Computed values

* the reaction MoO2Cl2(g) + 5/3 BH3(g) → Mo(s) + 2/3 BCl3(g) + BH2OH(g) + H2O(g): ωB97M(2) with measured sublimation enthalpies (remark: the same calculation in ωB97M-V missed its lab check) reaction enthalpy at 298 K -3.11 eV